Simulation summary

r²SCAN gives Na3LaMo4O12 [Im-3] a magnetic moment per atom of 0.00 Bohr magnetons per atom. r²SCAN gives Y2Sc2SnSiO [P4/nmm] a magnetic moment per atom of 0.23 Bohr magnetons per atom.